| crystal | case | method | remark | Ga 2p3/2 core-level binding energy (CLBE, from the surface's pre-adsorption vacuum level, aligned to one measured peak) [eV] |
|---|---|---|---|---|
| bare β-Ga2O3(010) | surface Ga atom (bonded to 3 O, and to O of the adsorbate; 0.1 Å below the adsorbate-free surface's top heavy atom; Ga-O 1.76 to 1.87 Å, Ga-adsorbate O 1.94 Å) beside reacted HCOOH (split into CHO2 (on Ga) and H (on O)), coverage 0.73 per nm² | r2SCAN ΔSCF on r2SCAN+rVV10 geometries | its lab check passed, but had no case like this; the surface is metastable, as it has a lower form; its calibration, in a metal, may not carry over; other products may be lower | 1123.04 |